{"compound": "AgCa₂O₃", "space_group": "Aem2, No. 39", "method": "an independent-particle absorption spectrum (r2SCAN, shifted to HSE06's gap)", "calculated height of the onset of absorption above the band gap [eV]": 0.03, "birefringence at 589 nm": 2.173, "refractive index at 589 nm": 1.71}
{"compound": "Mg₂AsI₆Br", "space_group": "P-1, No. 2", "method": "an independent-particle absorption spectrum (r2SCAN, shifted to HSE06's gap)", "calculated height of the onset of absorption above the band gap [eV]": 0.07, "birefringence at 589 nm": 0.160, "refractive index at 589 nm": 2.02}
{"compound": "Zr₁₂O₂₃", "space_group": "P1, No. 1", "system": "gap: G0W0, wavelength: 230, thickness: 500", "method": "an independent-particle absorption spectrum (r2SCAN, shifted to G0W0's gap)", "calculated height of the onset of absorption above the band gap [eV]": 0.13, "refractive index at 230 nm": 2.56, "birefringence at 230 nm": 0.201}
{"compound": "NaReO4", "space_group": "I41/a", "system": "gap: HSE06, wavelength: 470, thickness: 500", "method": "an independent-particle absorption spectrum (r2SCAN, shifted to HSE06's gap)", "calculated height of the onset of absorption above the band gap [eV]": 0.27, "refractive index at 470 nm": 2.00, "birefringence at 470 nm": 0.006}